DFT results

AlV2O6F·2H2O in C2/m by HSE06 hybrid DFT => computed electronic band gap 4.45 eV